Relaxed structures from a DFT study of interstitial H near the interface of GeO2 on Ge(110)

They can include metastable forms and reference structures, such as a clean host or a free molecule. Learned potentials proposed many of the starting structures, and made any amorphous part.

A periodic cell (Ge127H5O71, charge +1), relaxed in r2SCAN:
203
Lattice="11.3532 0 0 0 12.0419 0 -0.2367 0.3268 27.2834" pbc="T T T"
O 5.564 8.12 0.304
Ge 2.794 2.119 0.653
Ge 8.54 6.028 0.667
Ge 2.528 6.142 0.736
Ge 1.303 0.198 0.825
Ge 1.288 4.042 0.847
Ge 2.537 10.121 0.793
Ge 8.483 10.223 0.764
Ge 7.067 0.15 0.907
Ge 8.663 1.956 0.933
Ge 7.229 3.952 0.857
Ge 1.133 8.136 1.022
Ge 7.347 8.12 1.052
Ge 5.334 8.14 2.356
Ge 4.237 2.133 2.686
Ge 4.141 6.022 2.66
Ge 5.578 0.095 2.815
Ge 5.713 4.097 2.801
Ge 9.906 6.082 2.776
Ge 4.061 10.207 2.766
Ge 9.867 10.187 2.812
Ge 0.021 0.087 2.912
Ge 9.988 2.095 2.947
Ge 0.01 4.107 2.927
Ge 11.21 8.145 3.039
Ge 6.996 0.118 4.83
Ge 2.846 2.114 4.757
Ge 8.513 6.015 4.8
Ge 2.83 6.121 4.795
Ge 8.496 10.25 4.819
Ge 1.439 0.096 4.887
Ge 8.458 2.099 4.861
Ge 1.432 4.109 4.895
Ge 7.027 4.094 4.865
Ge 1.379 8.106 4.932
Ge 2.799 10.103 4.869
Ge 7.439 8.126 5.405
H 8.352 8.112 6.673
Ge 4.216 2.108 6.817
Ge 4.209 6.102 6.842
Ge 9.922 6.059 6.846
Ge 9.924 10.179 6.834
Ge 0.005 0.118 6.885
Ge 5.63 0.103 6.856
Ge 9.913 2.103 6.854
Ge 0.008 4.092 6.899
Ge 5.642 4.109 6.881
Ge 11.29 8.114 6.902
Ge 4.205 10.138 6.872
Ge 5.565 8.12 6.984
Ge 2.805 2.107 8.844
Ge 8.48 10.116 8.844
Ge 7.083 12.137 8.83
Ge 1.384 0.107 8.901
Ge 8.499 2.105 8.857
Ge 1.394 4.109 8.915
Ge 7.08 4.108 8.875
Ge 2.794 6.121 8.86
Ge 8.491 6.119 8.882
Ge 1.358 8.11 8.899
Ge 2.776 10.123 8.869
Ge 7.035 8.108 8.979
Ge 4.236 2.096 10.826
Ge 4.247 10.103 10.832
Ge 5.639 12.123 10.799
Ge 9.917 2.132 10.861
Ge -0.038 4.14 10.915
Ge 5.635 4.109 10.852
Ge 4.217 6.107 10.879
Ge -0.024 8.117 10.928
Ge 9.895 10.1 10.854
Ge -0.057 12.128 10.894
Ge 9.856 6.129 10.957
Ge 5.649 8.104 11.022
Ge 7.164 12.13 12.698
Ge 2.785 2.075 12.804
Ge 8.463 2.136 12.82
Ge 1.369 4.088 12.931
Ge 6.952 4.106 12.909
Ge 2.809 6.104 12.896
Ge 1.463 8.145 12.9
Ge 2.92 10.147 12.864
Ge 8.495 10.078 12.862
Ge 1.422 12.082 12.851
Ge 8.384 6.117 12.99
Ge 6.988 8.148 13.121
Ge 5.866 0.264 14.701
Ge 4.19 2.031 14.8
Ge 9.87 1.952 14.808
Ge -0.024 8.076 14.847
Ge -0.051 12.014 14.802
Ge 11.2 4.013 14.89
Ge 5.45 4.136 14.903
Ge 9.912 6.088 14.931
Ge 9.899 10.042 14.85
Ge 4.375 10.371 14.874
Ge 4.148 6.234 14.975
Ge 5.522 8.25 15.234
O 7.03 0.379 16.085
O 3.085 1.629 16.145
O 6.756 3.968 16.107
H 8.994 10.035 16.083
O 3.121 10.687 16.082
O 2.977 6.186 16.318
O 0.844 4.07 16.369
O 0.818 8.144 16.419
O 0.768 11.95 16.381
O 9.078 6.359 16.496
Ge 8.475 1.241 16.671
Ge 2.461 12.152 16.758
O 6.146 8.148 16.913
H 6.353 11.441 17.203
Ge 2.042 7.286 17.297
O 5.633 10.894 17.585
O 9.218 12.062 17.743
O 11.132 1.921 17.767
Ge 6.927 3.703 17.824
O 8.042 2.384 17.935
Ge 0.242 3.578 17.934
O 3.006 8.512 18.068
Ge 9.144 5.824 18.158
Ge 6.116 9.355 18.216
O 10.262 4.543 18.482
O 7.563 5.154 18.549
O 2.73 12.253 18.471
O 5.458 3.177 18.611
O 1.31 6.336 18.568
Ge 10.41 0.717 18.822
O 7.735 9.319 18.889
O 1.537 3.593 19.09
O 9.482 7.128 19.281
O 3.839 5.271 19.448
O 0.126 11.515 19.415
Ge 2.097 5.156 19.602
O 5.102 9.14 19.624
Ge 3.396 8.877 19.733
Ge 1.814 11.688 19.842
Ge 4.801 3.936 20.035
Ge 8.262 8.126 20.041
O 9.87 1.66 20.178
O 2.415 10.153 20.396
O 6.9 7.112 20.452
O 3.207 7.607 20.909
O 3.681 3.025 20.992
O 6.133 4.376 21.069
O 1.95 0.789 21.152
O 1.553 5.402 21.239
O 7.531 0.664 21.349
O 8.793 8.914 21.521
O 4.685 0.437 21.67
Ge 8.994 1.565 21.657
Ge 6.666 5.911 21.666
Ge 3.353 1.548 21.842
Ge 2.027 6.907 21.968
O 8.637 3.195 22.102
O 0.599 7.892 22.163
O 6.295 10.328 22.261
Ge 6.241 12.082 22.339
O 8.071 5.74 22.708
O 5.364 6.549 22.663
Ge 7.751 9.508 22.808
O 10.034 0.978 22.928
O 0.035 10.529 22.976
O 2.911 1.869 23.506
Ge 8.622 4.255 23.465
O 2.726 6.494 23.522
Ge 0.274 8.909 23.531
O 8.574 10.747 23.694
Ge 10.136 11.496 23.728
O 6.403 0.683 23.967
O 7.268 8.291 23.953
O 10.21 4.535 24.146
Ge 5.804 7.367 24.122
O 4.572 3.934 24.337
O 10.165 8.369 24.376
Ge 3.082 3.092 24.735
O 7.459 3.758 24.687
O 4.496 8.379 24.743
O 1.582 8.753 24.719
O 1.769 4.261 24.811
Ge 2.067 7.07 25.016
H 3.99 12.175 24.997
O 0.188 2.145 25.124
Ge 0.078 3.9 25.218
Ge 5.954 4.457 25.256
Ge 5.458 12.144 25.33
O 6.132 6.196 25.368
O 10.54 11.632 25.415
O 0.475 6.379 25.479
Ge 10.452 7.44 25.831
O 5.995 10.493 25.767
Ge 4.729 9.362 26.166
Ge 10.848 1.063 26.324
O 3.261 2.295 26.293
O 9.085 6.495 26.341
O 3.084 6.772 26.41
O 3.322 10.268 26.611
O 5.916 1.006 26.749
O 9.297 1.81 26.729
H 9.101 10.489 26.792
O 5.712 4.025 26.925
O 11.079 4.21 26.925
O 10.867 8.513 27.152

A periodic cell (Ge127H5O71, charge +1), relaxed in r2SCAN:
203
Lattice="11.3532 0 0 0 12.0419 0 -0.2367 0.3268 27.2834" pbc="T T T"
Ge 2.762 2.109 0.664
Ge 8.448 6.127 0.689
Ge 2.608 6.168 0.743
Ge 1.329 0.133 0.831
Ge 7.083 0.128 0.845
Ge 7.237 3.986 0.846
Ge 2.639 10.074 0.761
Ge 8.393 10.119 0.757
Ge 8.642 1.964 0.925
Ge 1.312 4.076 0.859
Ge 1.173 8.133 1.005
Ge 7.046 8.115 0.994
Ge 5.561 0.063 2.739
Ge 4.24 2.125 2.671
Ge 4.226 6.102 2.693
Ge 5.708 4.1 2.791
Ge 9.851 6.106 2.776
Ge 4.152 10.085 2.768
Ge 9.808 10.138 2.803
Ge -0.02 0.044 2.886
Ge 9.989 2.087 2.929
Ge 11.322 4.134 2.904
Ge 5.626 8.109 2.956
Ge 11.211 8.132 3.01
Ge 7.035 0.084 4.713
Ge 2.782 2.115 4.705
Ge 8.458 2.1 4.846
Ge 7.039 4.106 4.848
Ge 2.841 6.1 4.776
Ge 8.467 6.1 4.829
Ge 2.779 10.081 4.809
Ge 8.442 10.122 4.84
Ge 1.407 0.063 4.86
Ge 1.391 4.128 4.869
Ge 1.37 8.079 4.908
Ge 7.044 8.102 4.939
Ge 5.382 0.088 6.497
Ge 9.905 2.083 6.839
Ge 4.138 2.164 6.773
Ge 4.227 6.106 6.834
Ge 4.168 10.037 6.835
Ge 9.902 10.119 6.828
Ge -0.026 0.083 6.858
Ge -0.034 4.104 6.87
Ge 5.653 4.103 6.857
Ge 9.887 6.098 6.856
Ge -0.041 8.098 6.901
Ge 5.666 8.095 6.952
H 6.474 0.128 7.746
Ge 2.769 2.091 8.825
Ge 2.81 6.107 8.848
Ge 8.574 2.161 8.894
Ge 1.373 4.118 8.887
Ge 7.066 4.1 8.875
Ge 8.505 6.099 8.902
Ge 1.371 8.091 8.903
Ge 8.561 10.038 8.892
Ge 2.78 10.11 8.86
Ge 1.363 12.118 8.878
Ge 7.065 8.084 8.977
Ge 7.323 12.124 9.169
Ge 4.217 2.104 10.808
Ge 4.245 10.074 10.825
Ge 9.967 2.139 10.909
Ge 0 4.146 10.928
Ge 5.64 4.098 10.858
Ge 4.217 6.09 10.874
Ge 0.015 8.085 10.948
Ge 9.948 10.071 10.907
Ge -0.029 12.115 10.907
Ge 5.601 12.115 10.874
Ge 9.871 6.112 10.973
Ge 5.656 8.084 11.006
Ge 7.179 12.121 12.742
Ge 2.797 2.062 12.81
Ge 8.477 2.131 12.843
Ge 1.391 4.079 12.944
Ge 6.955 4.093 12.916
Ge 2.836 6.087 12.909
Ge 1.492 8.126 12.919
Ge 2.944 10.131 12.874
Ge 8.502 10.059 12.881
Ge 1.441 12.066 12.868
Ge 8.394 6.1 12.994
Ge 6.994 8.128 13.113
Ge 5.881 0.255 14.746
Ge 9.875 1.944 14.839
Ge 4.203 2.02 14.807
Ge -0.012 8.067 14.849
Ge -0.048 12.004 14.813
Ge 11.212 4.003 14.896
Ge 5.467 4.12 14.921
Ge 9.924 6.079 14.931
Ge 9.907 10.029 14.866
Ge 4.401 10.353 14.891
Ge 4.162 6.215 14.987
Ge 5.533 8.223 15.235
O 3.106 10.675 16.05
O 7.03 0.385 16.134
O 3.073 1.613 16.128
O 6.79 3.928 16.1
H 9.011 10.018 16.105
O 2.977 6.192 16.314
O 0.864 4.058 16.365
O 0.816 8.141 16.424
O 0.768 11.932 16.391
O 9.089 6.372 16.487
Ge 8.483 1.24 16.712
Ge 2.464 12.134 16.756
O 6.143 8.087 16.913
H 6.343 11.401 17.237
Ge 2.043 7.287 17.303
O 5.614 10.815 17.531
O 11.142 1.915 17.762
Ge 6.935 3.702 17.829
O 9.232 12.059 17.77
Ge 0.255 3.573 17.932
O 8.045 2.381 17.975
Ge 9.155 5.83 18.149
O 2.992 8.524 18.073
Ge 6.114 9.299 18.214
O 10.257 4.53 18.448
O 7.567 5.168 18.524
O 2.762 12.233 18.46
O 5.437 3.197 18.571
O 1.304 6.322 18.555
Ge 10.439 0.713 18.837
O 7.74 9.295 18.861
O 1.548 3.59 19.085
O 9.507 7.131 19.269
O 3.837 5.285 19.44
O 0.161 11.502 19.395
Ge 2.098 5.157 19.605
O 5.107 9.089 19.624
Ge 3.394 8.866 19.743
Ge 1.842 11.69 19.842
Ge 4.802 3.946 20.018
Ge 8.285 8.126 20.037
O 9.932 1.66 20.2
O 6.935 7.101 20.443
O 2.455 10.168 20.413
O 3.163 7.591 20.897
O 3.673 3.065 20.992
O 6.179 4.355 21
O 1.954 0.816 21.127
O 1.515 5.4 21.225
O 7.553 0.673 21.285
O 8.795 8.954 21.496
O 4.692 0.486 21.607
Ge 6.686 5.885 21.642
Ge 9.008 1.566 21.654
Ge 3.351 1.577 21.834
Ge 1.983 6.902 21.969
O 8.642 3.191 22.099
O 0.561 7.894 22.16
O 6.286 10.367 22.196
Ge 6.248 12.12 22.278
O 5.333 6.483 22.588
O 8.081 5.721 22.695
Ge 7.716 9.521 22.773
O 10.012 0.971 22.949
O 0.002 10.523 22.99
O 2.881 1.874 23.491
Ge 8.617 4.241 23.473
O 2.684 6.469 23.511
Ge 0.238 8.901 23.541
O 8.537 10.738 23.693
Ge 10.1 11.484 23.744
O 7.211 8.258 23.846
O 6.408 0.761 23.885
Ge 5.729 7.356 24.034
O 10.201 4.507 24.165
O 4.567 3.886 24.334
O 10.133 8.363 24.391
O 4.428 8.423 24.552
Ge 3.065 3.078 24.745
O 7.448 3.755 24.688
O 1.557 8.739 24.713
O 1.761 4.256 24.82
H 3.998 12.279 24.944
Ge 2.037 7.053 25.009
O 0.208 2.135 25.158
Ge 0.074 3.891 25.243
Ge 5.936 4.46 25.242
O 6.083 6.197 25.284
Ge 5.469 12.201 25.25
O 10.497 11.623 25.431
O 0.443 6.37 25.471
O 5.99 10.537 25.579
Ge 10.432 7.44 25.851
Ge 4.748 9.378 25.993
Ge 10.858 1.04 26.342
O 3.24 2.286 26.307
O 9.058 6.523 26.386
O 3.083 6.751 26.373
O 3.366 10.297 26.541
O 5.961 1.022 26.685
O 9.333 1.837 26.751
H 9.052 10.4 26.812
O 5.709 4.058 26.921
O 11.097 4.231 26.946
O 10.9 8.52 27.148
O 5.369 8.321 27.217

A periodic cell (Ge127H5O71, charge +1), relaxed in r2SCAN:
203
Lattice="11.3532 0 0 0 12.0419 0 -0.2367 0.3268 27.2834" pbc="T T T"
Ge 2.797 2.122 0.664
Ge 8.472 6.129 0.7
Ge 2.617 6.18 0.743
Ge 1.351 0.161 0.823
Ge 7.25 3.992 0.848
Ge 2.651 10.096 0.771
Ge 8.403 10.14 0.753
Ge 7.086 0.141 0.885
Ge 8.656 1.97 0.928
Ge 1.338 4.078 0.86
Ge 7.066 8.126 0.987
Ge 1.192 8.15 1.012
Ge 4.25 2.132 2.694
Ge 4.225 6.089 2.7
Ge 5.592 0.088 2.807
Ge 5.723 4.103 2.797
Ge 9.917 6.1 2.76
Ge 4.15 10.138 2.791
Ge 9.859 10.174 2.769
Ge 0.02 0.078 2.884
Ge 9.996 2.099 2.933
Ge 0.013 4.118 2.913
Ge 5.579 8.129 2.916
Ge 11.239 8.155 3.02
Ge 7.272 8.125 4.638
Ge 7.01 0.108 4.821
Ge 2.824 2.112 4.751
Ge 8.544 6.041 4.807
Ge 2.828 6.116 4.778
Ge 2.8 10.113 4.846
Ge 8.522 10.223 4.816
Ge 1.414 0.084 4.883
Ge 8.47 2.1 4.857
Ge 1.412 4.12 4.897
Ge 7.039 4.105 4.859
Ge 1.386 8.111 4.93
H 6.654 8.114 6.172
Ge 4.202 2.108 6.805
Ge -0.038 0.101 6.874
Ge 5.645 0.117 6.854
Ge 9.892 2.104 6.861
Ge -0.037 4.114 6.887
Ge 5.654 4.098 6.88
Ge 4.179 6.061 6.852
Ge 9.894 6.12 6.879
Ge -0.037 8.118 6.914
Ge 9.897 10.125 6.856
Ge 4.18 10.183 6.876
Ge 5.419 8.119 7.288
Ge 7.069 0.106 8.845
Ge 2.778 2.106 8.829
Ge 8.495 2.108 8.872
Ge 1.355 4.112 8.908
Ge 7.063 4.103 8.889
Ge 2.775 6.111 8.884
Ge 8.485 6.106 8.918
Ge 1.358 8.112 8.92
Ge 2.762 10.134 8.887
Ge 8.474 10.133 8.874
Ge 1.35 12.146 8.896
Ge 7.078 8.111 9.097
Ge 4.207 2.1 10.821
Ge 5.626 12.136 10.814
Ge 9.905 2.133 10.881
Ge -0.045 4.136 10.929
Ge 5.62 4.105 10.864
Ge 4.202 6.101 10.898
Ge -0.028 8.121 10.945
Ge 4.233 10.119 10.851
Ge 9.894 10.107 10.879
Ge -0.061 12.134 10.912
Ge 9.858 6.128 10.982
Ge 5.618 8.11 11.081
Ge 7.149 12.139 12.717
Ge 2.779 2.077 12.815
Ge 8.454 2.14 12.841
Ge 1.359 4.085 12.941
Ge 6.938 4.106 12.92
Ge 2.793 6.103 12.913
Ge 1.459 8.152 12.915
Ge 8.482 10.087 12.879
Ge 2.917 10.153 12.888
Ge 1.415 12.087 12.872
Ge 8.374 6.115 13.004
Ge 6.986 8.15 13.157
Ge 5.86 0.269 14.728
Ge 4.183 2.035 14.813
Ge 9.856 1.96 14.833
Ge -0.066 12.023 14.82
Ge 11.191 4.017 14.899
Ge 5.443 4.138 14.919
Ge 9.908 6.095 14.937
Ge -0.033 8.086 14.854
Ge 9.888 10.05 14.865
Ge 4.377 10.372 14.9
Ge 4.135 6.233 14.986
Ge 5.509 8.242 15.252
O 7.02 0.388 16.112
O 3.057 1.632 16.138
O 6.766 3.966 16.103
H 8.985 10.037 16.1
O 3.094 10.692 16.074
O 2.965 6.205 16.327
O 0.847 4.076 16.366
O 0.806 8.159 16.425
O 0.751 11.948 16.398
O 9.075 6.383 16.495
Ge 8.463 1.252 16.701
Ge 2.446 12.155 16.766
O 6.115 8.104 16.932
H 6.338 11.416 17.221
Ge 2.03 7.305 17.308
O 5.608 10.843 17.54
O 11.13 1.933 17.764
Ge 6.919 3.721 17.828
O 9.216 12.077 17.765
Ge 0.243 3.59 17.934
O 8.024 2.394 17.962
O 2.982 8.54 18.08
Ge 9.144 5.843 18.157
Ge 6.099 9.325 18.223
O 10.251 4.549 18.463
O 7.559 5.177 18.536
O 2.74 12.258 18.472
O 5.425 3.214 18.576
O 1.294 6.344 18.566
Ge 10.42 0.732 18.833
O 7.726 9.315 18.867
O 1.54 3.607 19.085
O 9.494 7.148 19.274
O 3.829 5.303 19.45
O 0.139 11.524 19.407
Ge 2.089 5.173 19.607
O 5.092 9.125 19.636
Ge 3.381 8.888 19.749
Ge 1.822 11.708 19.851
Ge 4.794 3.962 20.023
Ge 8.274 8.145 20.039
O 9.907 1.681 20.193
O 6.924 7.12 20.448
O 2.429 10.182 20.417
O 3.162 7.613 20.908
O 3.665 3.076 20.994
O 6.171 4.367 21.009
O 1.946 0.828 21.142
O 1.513 5.413 21.231
O 7.544 0.701 21.314
O 8.787 8.974 21.498
O 4.688 0.502 21.634
Ge 6.684 5.899 21.643
Ge 9.008 1.587 21.66
Ge 3.344 1.591 21.84
Ge 1.984 6.915 21.973
O 8.658 3.215 22.107
O 0.559 7.901 22.173
O 6.283 10.392 22.223
Ge 6.243 12.145 22.31
O 5.336 6.499 22.595
O 8.08 5.741 22.697
Ge 7.718 9.543 22.781
O 10.024 0.986 22.943
O 0.012 10.537 22.991
O 2.878 1.897 23.498
Ge 8.627 4.267 23.478
O 2.688 6.482 23.515
Ge 0.246 8.918 23.548
O 8.546 10.757 23.698
Ge 10.111 11.502 23.742
O 6.403 0.784 23.92
O 7.218 8.278 23.856
Ge 5.739 7.372 24.037
O 10.208 4.539 24.176
O 4.577 3.909 24.333
O 10.143 8.386 24.405
O 4.435 8.438 24.555
Ge 3.076 3.102 24.745
O 7.46 3.775 24.695
O 1.565 8.756 24.72
O 1.772 4.279 24.833
Ge 2.047 7.07 25.013
H 3.994 12.288 24.967
O 0.21 2.158 25.152
Ge 0.083 3.914 25.248
Ge 5.947 4.479 25.244
O 6.096 6.215 25.289
Ge 5.464 12.217 25.283
O 10.514 11.64 25.429
O 0.455 6.39 25.488
O 6.001 10.553 25.593
Ge 10.445 7.462 25.862
Ge 4.762 9.388 25.996
Ge 10.87 1.059 26.339
O 3.265 2.308 26.304
O 9.069 6.545 26.393
O 3.096 6.768 26.377
O 3.384 10.303 26.557
O 5.928 1.019 26.739
O 9.34 1.843 26.751
H 9.041 10.421 26.792
O 5.72 4.074 26.923
O 11.113 4.239 26.956
O 5.396 8.318 27.204
O 10.91 8.537 27.165

A periodic cell (Ge127H5O71, net moment 1 μB), relaxed in r2SCAN:
203
Lattice="11.3532 0 0 0 12.0419 0 -0.2367 0.3268 27.2834" pbc="T T T"
Ge 2.778 2.119 0.672
Ge 8.451 6.123 0.718
Ge 1.345 0.149 0.833
Ge 2.607 6.171 0.757
Ge 2.647 10.082 0.787
Ge 8.384 10.114 0.769
Ge 7.056 0.113 0.885
Ge 8.624 1.937 0.92
Ge 7.238 3.977 0.857
Ge 1.307 4.075 0.873
Ge 1.179 8.141 1.025
Ge 7.043 8.106 1.031
Ge 4.241 2.12 2.695
Ge 4.227 6.096 2.707
Ge 5.579 0.072 2.818
Ge 5.708 4.095 2.802
Ge 9.856 6.109 2.8
Ge 4.157 10.105 2.795
Ge 9.837 10.165 2.785
Ge 0.007 0.057 2.887
Ge 9.959 2.064 2.921
Ge 11.284 4.101 2.898
Ge 5.613 8.12 2.991
Ge 11.215 8.143 3.026
Ge 2.807 2.096 4.744
Ge 2.746 6.046 4.721
Ge 7.011 0.097 4.826
Ge 8.46 6.113 4.849
Ge 8.486 10.184 4.817
Ge 1.417 0.06 4.874
Ge 8.45 2.098 4.851
Ge 1.345 4.067 4.858
Ge 7.033 4.115 4.861
Ge 1.38 8.093 4.927
Ge 7.109 8.17 4.921
Ge 2.813 10.089 4.851
Ge 5.624 0.12 6.843
Ge 4.188 2.084 6.803
Ge 3.95 5.763 6.812
Ge 9.897 10.132 6.839
Ge -0.032 0.095 6.863
Ge 9.883 2.092 6.852
Ge 5.634 4.031 6.864
Ge -0.051 4.1 6.88
Ge 9.886 6.106 6.868
H 4.933 7.114 6.896
Ge -0.05 8.11 6.906
Ge 4.219 10.184 6.864
Ge 5.917 8.474 6.991
Ge 2.769 2.093 8.824
Ge 7.071 12.146 8.826
Ge 8.482 2.113 8.862
Ge 1.319 4.08 8.919
Ge 7.057 4.118 8.867
Ge 2.728 6.062 8.89
Ge 8.493 6.118 8.909
Ge 1.362 8.099 8.9
Ge 2.786 10.108 8.857
Ge 8.537 10.168 8.893
Ge 1.365 12.121 8.882
Ge 7.152 8.166 9.04
Ge 4.209 2.093 10.809
Ge 5.623 4.097 10.847
Ge 4.239 10.113 10.826
Ge 5.632 12.131 10.797
Ge 9.891 2.12 10.874
Ge -0.069 4.12 10.939
Ge 4.215 6.097 10.861
Ge -0.019 8.118 10.932
Ge 9.935 10.129 10.894
Ge -0.031 12.147 10.908
Ge 9.857 6.128 10.977
Ge 5.636 8.113 10.994
Ge 7.146 12.126 12.708
Ge 2.796 2.085 12.814
Ge 8.447 2.125 12.832
Ge 1.367 4.086 12.932
Ge 6.94 4.099 12.905
Ge 2.809 6.106 12.888
Ge 1.466 8.148 12.899
Ge 8.489 10.08 12.869
Ge 2.92 10.152 12.862
Ge 1.434 12.099 12.865
Ge 8.37 6.113 12.992
Ge 6.978 8.147 13.102
Ge 5.861 0.26 14.718
Ge 4.194 2.036 14.811
Ge 9.861 1.951 14.816
Ge -0.029 8.076 14.835
Ge -0.057 12.013 14.805
Ge 11.195 4.014 14.886
Ge 5.452 4.139 14.908
Ge 9.904 6.089 14.925
Ge 9.892 10.04 14.856
Ge 4.366 10.372 14.873
Ge 4.144 6.233 14.967
Ge 5.512 8.25 15.216
O 7.026 0.371 16.105
O 3.068 1.629 16.138
O 6.774 3.979 16.099
H 9.008 10.026 16.104
O 3.106 10.684 16.076
O 2.98 6.202 16.319
O 0.84 4.077 16.365
O 0.802 8.143 16.413
O 0.757 11.947 16.388
O 9.091 6.375 16.5
Ge 8.469 1.242 16.685
Ge 2.452 12.15 16.756
O 6.128 8.134 16.898
H 6.337 11.427 17.223
Ge 2.031 7.295 17.292
O 5.613 10.874 17.59
O 11.133 1.926 17.768
Ge 6.925 3.714 17.819
O 9.218 12.068 17.758
O 8.025 2.384 17.949
Ge 0.245 3.584 17.932
O 2.967 8.537 18.073
Ge 9.152 5.834 18.159
Ge 6.1 9.331 18.21
O 10.258 4.541 18.48
O 7.567 5.165 18.538
O 2.737 12.256 18.465
O 5.431 3.207 18.571
O 1.299 6.335 18.554
Ge 10.418 0.721 18.828
O 7.725 9.301 18.864
O 1.547 3.601 19.078
O 9.492 7.137 19.281
O 3.833 5.296 19.449
O 0.138 11.514 19.403
Ge 2.092 5.168 19.601
O 5.091 9.094 19.618
Ge 3.378 8.876 19.739
Ge 1.822 11.702 19.842
Ge 4.796 3.951 20.018
Ge 8.266 8.132 20.038
O 9.895 1.661 20.191
O 6.918 7.104 20.448
O 2.439 10.18 20.41
O 3.15 7.607 20.902
O 3.666 3.062 20.984
O 6.166 4.356 21.011
O 1.94 0.821 21.135
O 1.51 5.408 21.223
O 7.53 0.686 21.319
O 8.776 8.962 21.498
O 4.679 0.487 21.627
Ge 6.676 5.888 21.648
Ge 8.996 1.569 21.66
Ge 3.339 1.581 21.837
Ge 1.973 6.909 21.972
O 8.648 3.2 22.1
O 0.545 7.891 22.168
O 6.271 10.374 22.217
Ge 6.229 12.127 22.314
O 5.327 6.489 22.596
O 8.075 5.726 22.695
Ge 7.706 9.529 22.782
O 10.014 0.971 22.942
O -0.008 10.521 22.987
O 2.875 1.889 23.492
Ge 8.615 4.247 23.476
O 2.675 6.476 23.513
Ge 0.229 8.902 23.549
O 8.53 10.751 23.692
Ge 10.098 11.489 23.748
O 6.375 0.763 23.924
O 7.208 8.26 23.85
Ge 5.729 7.356 24.044
O 10.196 4.514 24.169
O 4.562 3.906 24.332
O 10.126 8.373 24.406
O 4.425 8.414 24.57
Ge 3.062 3.094 24.745
O 7.44 3.75 24.681
O 1.558 8.746 24.708
O 1.751 4.264 24.807
Ge 2.032 7.059 25.016
H 3.965 12.256 24.954
O 0.198 2.136 25.153
Ge 0.07 3.892 25.245
Ge 5.936 4.46 25.249
O 6.098 6.196 25.287
Ge 5.431 12.186 25.284
O 10.504 11.625 25.431
O 0.436 6.382 25.472
O 5.98 10.526 25.581
Ge 10.43 7.453 25.87
Ge 4.748 9.362 26.017
Ge 10.859 1.043 26.35
O 3.241 2.306 26.303
O 9.057 6.539 26.407
O 3.077 6.749 26.378
O 3.366 10.28 26.559
O 5.883 0.987 26.741
O 9.325 1.83 26.743
H 9.007 10.393 26.797
O 5.711 4.055 26.923
O 11.1 4.233 26.945
O 5.379 8.302 27.23
O 10.916 8.54 27.152
